Simulation summary

HfF$_{2}$I$_{2}$ (Cmmm), under 1 GPa by PBE+D3(BJ) -> maximum first-shell F–neighbour separation r$_{max}$ 2.059 Å, relative volume change -3.902 %
CdZnF$_{4}$ (Cmmm), -2% uniaxial deformation along [100] by PBEsol -> maximum first-shell F–neighbour separation r$_{max}$ 2.228 Å, mean transverse normal strain 0.618 %
Ba$_{2}$Ti$_{2}$N$_{3}$F$_{3}$ (Cm), biaxially strained by +1.6% in the (010) plane by PBE -> maximum first-shell F–neighbour separation r$_{max}$ 2.148 Å, relative change in the (010) interplanar spacing -0.588 %
Na$_{5}$LiF$_{6}$ (C2/m), -1.5% uniaxial deformation along [100] by PBE -> maximum first-shell F–neighbour separation r$_{max}$ 2.378 Å, mean transverse normal strain 0.386 %
Fe$_{4}$O$_{3}$F$_{5}$ (Amm2) by PBE -> maximum first-shell F–neighbour separation r$_{max}$ 2.159 Å
NaLiFe$_{2}$F$_{6}$ (Amm2) by PBEsol -> maximum first-shell F–neighbour separation r$_{max}$ 2.269 Å
TlInBi2F8 (Cm), +0.5% uniaxial strain along [100] by PBE -> maximum first-shell F–neighbour separation r$_{max}$ 2.474 Å, mean transverse normal strain -0.144 %
PHF$_{2}$ (P2$_{1}$2$_{1}$2$_{1}$), biaxially strained by -1.5% in the (001) plane by r2SCAN+D3(BJ) -> maximum first-shell F–neighbour separation r$_{max}$ 1.613 Å, relative change in the (001) interplanar spacing 0.459 %
Zn$_{3}$Ge$_{3}$P$_{4}$F$_{4}$ (Imm2), under 6 GPa by PBE (remark: doubtful) -> maximum first-shell F–neighbour separation r$_{max}$ 2.360 Å
Sn$_{2}$NF (Pmn2$_{1}$), -1% uniaxial deformation along [100] by rev-vdW-DF2 -> maximum first-shell F–neighbour separation r$_{max}$ 2.310 Å, mean transverse normal strain 0.231 %
MnCoF$_{4}$ (Cmmm) by PBEsol -> maximum first-shell F–neighbour separation r$_{max}$ 2.102 Å
CuNiF$_{4}$ (Cmmm) by PBE (remark: doubtful) -> maximum first-shell F–neighbour separation r$_{max}$ 2.103 Å